Simulation summary

isolated slab of 5 cation layers cleaved from bulk Fm-3m fluorite CeO2 parallel to (111), with 1 × (2 N in place of 3 O) per side per cell, in-plane cell area 51 Å² / one-shot HSE06 on r2SCAN+rVV10 orbitals and geometries (remark: not checked against measurements; one-shot gaps come out too wide in this compound; the k-mesh can miss a band edge) / χ (mean of both faces) 1.77 eV / calculated band gap (counting any surface states) 3.9 eV
freestanding ZrO2 membrane with (001) faces and 6 cation layers, derived from the monoclinic P21/c polymorph, 27 Å² surface cell, 3 H2O added to each of the top and bottom faces / one-shot HSE06 on r2SCAN+rVV10 orbitals and geometries (remark: not checked against measurements; sensitive to the arrangement of H; the k-mesh can miss a band edge) / EA (bulk band edge, mean of both faces) 1.53 eV
a free-standing (010) film of 2 cation layers cut from polar orthorhombic (Pca21) HfO2, polar axis c, with 2 × (O replaced by 2 F) on each face per 26 Å² cell / r2SCAN+rVV10 (remark: not checked against measurements; it may have no barrier to the lower form; only metastable; the k-mesh can miss a band edge) / EA (bulk band edge, mean of both faces) 5.02 eV
isolated slab with 4 metal-atom layers built from bulk ferroelectric Pca21 Hf0.5Zr0.5O2 in the (101) orientation, P along c, Hf and Zr ordered on alternate planes, 1×2 in-plane supercell, transfer of 1 O²⁻ per 74 Å² from the negative side to the positive side / r2SCAN+rVV10 (remark: not checked against measurements; it may have no barrier to the lower form; only metastable; the k-mesh can miss a band edge) / electron affinity E_vac − E_C on the side with positive bound polarization charge 2.73 eV / P− surface electron affinity 2.71 eV / calculated band gap (counting any surface states) 3.4 eV